DFT results

orthorhombic K2 Pt1 S2 (Immm) by r²SCAN+rVV10 => magnetic moment per atom 0.00 Bohr magnetons per atom
tetragonal Cs1 K1 O1 (P4/nmm) by DFT (r2SCAN) => magnetic moment per atom 0.00 Bohr magnetons per atom
orthorhombic As1 Ca2 Hg1 P1 (Cmc21) by hybrid DFT (HSE06) => magnetic moment per atom 0.00 Bohr magnetons per atom
chalcopyrite MnSiP2 by r²SCAN+rVV10 => magnetic moment per atom 0.00 Bohr magnetons per atom
monoclinic I2 La2 O4 Si1 (P21/c) by r²SCAN+D4 => magnetic moment per atom 0.00 Bohr magnetons per atom
rhombohedral Br2 Ca2 S1 (R-3m) by r²SCAN+rVV10 => magnetic moment per atom 0.00 Bohr magnetons per atom
tetragonal Cu2 In1 Y2 (P4/mbm) by DFT-PBE => magnetic moment per atom 0.00 Bohr magnetons per atom
alpha-Mg3Bi2 (P-3m1) by r²SCAN+rVV10 => magnetic moment per atom 0.00 Bohr magnetons per atom